Formula; Symmetry; Method; Cell volume per atom [Å^3/atom]
Ga3As2P; I-4m2, #119; r2SCAN; 22
Al2In3As2Sb3; R3m, #160; PBE; 31